Calculated properties

BEEF-vdW gives a tetragonal NiAu₂In(100) slab in #139 (4.0 Å thick film) a work function φ of 4.61 eV.

r²SCAN gives hexagonal V₅P₃N in #193 a DOS within ~0.4 eV of EF of 0.786 states/eV per atom.

r2SCAN+D3(BJ)+SOC predicts that a tetragonal BaZn₂AlSn(100) slab in #107 (11.5 Å thick film) has a work function φ of 3.52 eV.

PBEsol predicts that Pd3PtGe2 in C2/c (remark: doubtful: it relaxed to a cell whose proportions differ from the given one's by over 8%) has a bulk modulus K of 179 GPa.

r2SCAN+SOC gives neutral V_{Mg} in tetragonal MgIr₃ in #139 (Ir-rich case, periodic cell with 32 atoms) (remark: doubtful: it includes the strain energy of another functional's geometry) an E_f of 1.92 eV.

r²SCAN predicts that Sc4HfAl2 in R-3m has a V/N of 21.4 Å3/atom.

r²SCAN gives Pd_{Al} in beta1-Cu₃Al in #225 (1 out of 8) (remark: doubtful) a substitutional energy of 0.56 eV.

PET-OMAD-S+D3(BJ) (machine-learned potential) gives trigonal Zn₃S₂Te in #156 a V/N of 21.3 Å3/atom.

r²SCAN gives neutral V_{As} (site 1 of 3) in monoclinic ordered In₁.₅Ga₁.₅NAs₂ in #8 (supercell size: 36 atoms) an average nearest-neighbor outward relaxation at the defect site of -0.238 Å and a maximum atomic displacement in the host lattice of 0.691 Å.

HSE06 predicts that orthorhombic La₂PTe in #59 has a calculated electronic band gap of 0.00 eV.

PET-MAD-S 1.6+D3(BJ) (machine-learned potential) gives orthorhombic BaSr₂TaN₃ in #38 a bulk modulus K of 72 GPa.

PBEsol gives neutral V_{I} in vacancy-ordered double perovskite cesium hexaiodoplatinate(IV) (supercell size: 36 atoms) (remark: doubtful: the moment doesn't fit the electron count, so bands are partly filled on this k-mesh) a total spin moment per cell of 0.729 μ_B and a maximum local spin moment of 0.262 μ_B.

r²SCAN gives Pt_{Hg} in stannite Cu₂HgSnTe₄ (1 out of 4) a lattice constant a of 6.207 Å, a unit-cell parameter c of 12.33 Å, a mean dopant-site bond length (CN = 4) of 2.610 Å and a per-atom volume change ΔV/V0 of -1.979 %.

HISS gives the (110) surface of Y2ScAg in P4/mmm (9.9 Å film) (remark: doubtful: it includes the strain energy of another functional's geometry) a surface energy σ of 0.94 J m-2.

r²SCAN gives the (010) surface of Sc2InN3 in C2/c (4.8 Å film) a mean NN distance of 2.184 Å, a slab thickness between the outermost nuclei of 3.243 Å and a minimum atomic pair distance r_min of 2.146 Å.

HSE06 gives neutral V_{O} (site 3 of 4) in monoclinic dicobalt diphosphate in #14 (supercell size: 44 atoms) (remark: not the ground state) a calculated max. energy gap near EF of 3.894 eV, a calculated gap between the highest occupied and lowest unoccupied levels of 3.894 eV, a total spin moment per cell of 24 μ_B and a maximum local spin moment of 2.729 μ_B.